B2GP-PLYP-D3(BJ)//ωB97X-D3(BJ) gives gaseous CuF(NH2) (name: amidofluorocopper) (remark: not checked against measurements; a ground state's spin is unsure) an ionization energy (adiabatic) of 9.59 eV. CCSD(T)//ωB97X-D3(BJ) predicts that gaseous TiCl3I (name: trichloroiodotitanium) (remark: not checked against measurements) has an ionization energy (adiabatic) of 9.76 eV. r2SCAN-D4//ωB97X-D3(BJ) gives gaseous CHClBrI (name: bromochloroiodomethane) (remark: not checked against measurements) an adiabatic ionization energy (rearranged cation) of 9.34 eV, a vertical electron affinity (VEA) of 0.54 eV, an adiabatic electron affinity (anion is a weakly bound complex of fragments) of 1.73 eV and a VDE (anion optimizes to a loose complex of fragments) of 3.22 eV. B2GP-PLYP-D3(BJ)//ωB97X-D3(BJ) predicts that gaseous PMe3 (name: trimethylphosphine) (remark: not checked against measurements) has an ionization energy (adiabatic) of 7.68 eV. B2GP-PLYP-D3(BJ)//ωB97X-D3(BJ) predicts that gaseous [ZnCl2]2 (name: zinc dichloride dimer) (remark: not checked against measurements) has an ionization energy (adiabatic) of 11.08 eV, a vertical electron affinity (VEA) of 0.64 eV, an AEA with rearrangement upon electron attachment of 1.87 eV and a vertical detachment energy (VDE) of the structurally rearranged anion of 3.61 eV. ωB97M-V//ωB97X-D3(BJ) gives gaseous ZrCl2(OCH2CF3) (name: dichloro(2,2,2-trifluoroethoxo)zirconium) (remark: not checked against measurements) an adiabatic ionization energy (rearranged cation) of 6.85 eV. CCSD(T)//ωB97X-D3(BJ) predicts that gaseous FeI2 (name: iron diiodide) (remark: not checked against measurements; a ground state's spin is unsure) has an ionization energy (adiabatic) of 9.14 eV. ωB97M-V//ωB97X-D3(BJ) predicts that gaseous COBr2 (name: carbonyl bromide) (remark: not checked against measurements) has an AIE (cation is a loosely bound fragment complex) of 10.39 eV, a vertical electron affinity (VEA) of 0.05 eV and an adiabatic electron affinity E_ea of 1.88 eV. ωB97M-V//ωB97X-D3(BJ) predicts that gaseous PMe(NHMe) (name: methyl(methylamido)phosphorus) (remark: not checked against measurements) has an ionization energy (adiabatic) of 6.34 eV. r2SCAN-D4//ωB97X-D3(BJ) gives gaseous AlCl2 (name: aluminium dichloride) an ionization energy (adiabatic) of 7.96 eV. r2SCAN-D4//ωB97X-D3(BJ) predicts that gaseous Rh(CO)(NH3) (name: ammine(carbonyl)rhodium) (remark: not checked against measurements; a ground state's spin is unsure) has an ionization energy (adiabatic) of 6.98 eV. ωB97M-V//ωB97X-D3(BJ) gives gaseous Si(GeH3)Cl3 (name: trichloro(germyl)silane) (remark: not checked against measurements) an ionization energy (adiabatic) of 9.60 eV, an adiabatic electron affinity E_ea of 0.60 eV and a vertical detachment energy of the anion of 2.73 eV. PBE0-D3(BJ)//ωB97X-D3(BJ) predicts that gaseous InMe(NH2)2 (name: diamido(methyl)indium) (remark: not checked against measurements; a structure keeps a stray imaginary mode) has an ionization energy (adiabatic) of 8.02 eV. r2SCAN-D4//ωB97X-D3(BJ) predicts that gaseous RhF3 (name: rhodium trifluoride) (remark: not checked against measurements; a ground state's spin is unsure) has an ionization energy (adiabatic) of 11.28 eV, an adiabatic electron affinity E_ea of 3.14 eV and a vertical detachment energy of the anion of 3.46 eV. ωB97M-V//ωB97X-D3(BJ) gives gaseous SbCl(NCO) (name: chloro(isocyanato)antimony) (remark: not checked against measurements) an ionization energy (adiabatic) of 8.15 eV. ωB97M-V//ωB97X-D3(BJ) gives gaseous CH3CHSH (remark: not checked against measurements) an ionization energy (adiabatic) of 6.85 eV.